DFT results

## amorphous InGaZnO4 (cooled at 3 K/ps), O atom (bonded to 2 In and 1 Ga; 3.67 Å from the defect) at interstitial H (charge +1; as a hydroxyl; nearest metals Zn at 2.6 Å, Ga at 2.6 Å, Zn at 2.7 Å, In at 2.8 Å and In at 3.2 Å)
LAK on r2SCAN geometries results
remark: such values missed their lab check; a learned potential made the glass; includes a lasting rearrangement of the glass
¹⁷O QCC (C_Q): 3.83 MHz

## amorphous In-Ga-Zn oxide (In:Ga:Zn = 3:1:2), O atom (bonded to 3 In; 2.70 Å from the defect) at an O vacancy holding two H (charge 0; as two H on metals; the missing O was bonded to 2 In and 1 Ga; nearest metals In at 1.8 Å, Ga at 2.1 Å, In at 2.4 Å, Ga at 3.1 Å and Zn at 3.4 Å)
DFT-r2SCAN results
remark: such values missed their lab check; a learned potential made the glass; includes a lasting rearrangement of the glass
¹⁷O QCC (C_Q): 5.19 MHz
electric field gradient asymmetry parameter: 0.50

## amorphous multicomponent oxide with In, Ga and Zn cations in a mole ratio of 1:1:2, O atom (bonded to 3 In and 1 Zn at 2.03 to 2.33 Å), pristine, quenched model 4
HSE06 on r2SCAN geometries results
remark: such values missed their lab check; a learned potential made the glass
¹⁷O QCC (C_Q): -3.62 MHz

## amorphous In₂O₃, O atom (bonded to 4 In at 2.12 to 2.22 Å) (the higher in coupling of 2 such), pristine, quenched model 3
HSE06 on r2SCAN geometries results
remark: such values missed their lab check; a learned potential made the glass
¹⁷O QCC (C_Q): 2.09 MHz

## amorphous multicomponent oxide with In, Ga and Zn cations in a mole ratio of 4:2:3, O atom (bonded to 1 In and 2 Ga; 2.89 Å from the defect) at an O vacancy holding one H (charge +1; as H on metal; the missing O was bonded to 2 In and 2 Ga; nearest metals Ga at 1.8 Å, Ga at 2.1 Å, In at 2.5 Å, In at 2.5 Å and Zn at 3.2 Å)
HSE06 on r2SCAN geometries results
remark: such values missed their lab check; a learned potential made the glass; the sign means little, as η is near 1
¹⁷O QCC (C_Q): 4.28 MHz

## amorphous Ga-Zn oxide (Ga:Zn = 5:1), O atom (bonded to 3 Ga and 1 Zn; to 2 Ga and 1 Zn without the defect; 3.55 Å from the defect) at interstitial H (charge -1; as a hydroxyl; nearest metals Ga at 2.3 Å, Ga at 2.4 Å, Ga at 2.4 Å, Ga at 2.9 Å and Ga at 3.0 Å)
LAK on r2SCAN geometries results
remark: such values missed their lab check; a learned potential made the glass; metals trap two of the electrons, and in HSE06 such forms are almost never as stable as charge +1
¹⁷O QCC (C_Q): 2.16 MHz

## amorphous multicomponent oxide with In, Ga and Zn cations in a mole ratio of 1:3:2, O atom (bonded to 3 Ga; 2.09 Å from the defect) at an O vacancy holding one H (charge -1; as H on metal; the missing O was bonded to 1 Ga and 3 Zn; nearest metals Ga at 1.6 Å, Zn at 1.6 Å, Ga at 2.0 Å, Ga at 3.2 Å and Ga at 3.3 Å)
LAK on r2SCAN geometries results
remark: such values missed their lab check; a learned potential made the glass; it may ionize in a larger cell; metals trap two of the electrons, and in HSE06 such forms are almost never as stable as charge +1
¹⁷O QCC (C_Q): 4.78 MHz

## amorphous In-Ga-Zn oxide (In:Ga:Zn = 1:1:4), O atom (bonded to 1 In and 3 Zn; 2.84 Å from the defect) at interstitial H (charge -1; as a hydroxyl; nearest metals Ga at 2.5 Å, Zn at 2.6 Å, Zn at 2.6 Å, In at 2.6 Å and Zn at 2.7 Å)
DFT-r2SCAN results
remark: such values missed their lab check; a learned potential made the glass; it may ionize in a larger cell; metals trap two of the electrons, and in HSE06 such forms are almost never as stable as charge +1
¹⁷O QCC (C_Q): 0.92 MHz
electric field gradient asymmetry parameter: 0.73

## amorphous multicomponent oxide with In, Ga and Zn cations in a mole ratio of 3:2:1, O atom (bonded to 2 Ga and 2 Zn; 3.66 Å from the defect) at interstitial H (charge +1; as a hydroxyl; nearest metals In at 2.4 Å, In at 2.6 Å, Ga at 2.6 Å, Ga at 2.6 Å and Zn at 2.7 Å)
DFT-r2SCAN results
remark: such values missed their lab check; a learned potential made the glass
¹⁷O QCC (C_Q): -3.07 MHz
electric field gradient asymmetry parameter: 0.85

## a-In-Zn-O (cation ratio In:Zn = 1:3), O atom (bonded to 2 In and 2 Zn; 3.51 Å from the defect) at interstitial H (charge -1; as H on metal; nearest metals Zn at 1.7 Å, Zn at 1.8 Å, In at 2.7 Å, Zn at 2.7 Å and Zn at 2.9 Å)
LAK on r2SCAN geometries results
remark: such values missed their lab check; a learned potential made the glass; usually not the lowest form at this charge
¹⁷O QCC (C_Q): 1.88 MHz